Ta-site V in amorphous Ta<sub>4</sub>N<sub>5</sub>, mean over sites
functional: DFT-r2SCAN
remark: not checked against measurements; a learned potential made the glass; some hops differ from the host atom's; sites were chosen for an easy hop of the host's atom
binding energy to a neighboring Ta vacancy (positive = attractive): -0.28 eV
Q − Q<sub>self</sub> for the vacancy hop, with Ta as the self-diffusing atom (barrier difference less binding): -0.05 eV

Si(001)-(2×1) surface terminated with hydrogen except at the reaction site, band of the Si-H stretch of SiH bonded to Cl and two Si (one mode per cell) at the reacting site before the step Cl* + H* → HCl(g) (with both atoms from the first of two neighbouring top atoms that aren't dimerised (SiH-Cl and SiH-H); each site atom also has an outer H), 2.4 nm² cell
functional: r2SCAN+rVV10
wave number (harmonic): 2163 cm-1
band position with Morse anharmonic correction: 2082 cm-1
harmonic frequency with H replaced by D: 1555 cm-1

gas-phase dissociation Ru(OMe)2⁻ → Ru(OMe) + OCH3⁻
functional: ωB97M-V//ωB97X-D3(BJ)
remark: not checked against measurements
dissociation energy (T = 0 K): 3.38 eV

bare Al(111), surface Al atom (bonded to 2 Al, and to 2 O and Cl of the adsorbate; 1.2 Å above the adsorbate-free surface's top heavy atom) beside reacted MoO2Cl2 (split into ClMo (on Al), 2 × O (on Al) and Cl (on Al)), coverage 0.91 per nm²
functional: r2SCAN on r2SCAN+rVV10 geometries
remark: other products may be lower
initial-state Bader charge of Al (no core hole): 1.64 e
Bader charge of Al with the core hole (hole charge included): 1.26 e